| compound | symmetry | method | magnetization M [μB per atom] |
|---|---|---|---|
| Ti-Ni-Zn compound Ti₃Ni₈Zn₅ | Pm3̄m, no. 221 | DFT-r2SCAN | 0.00 |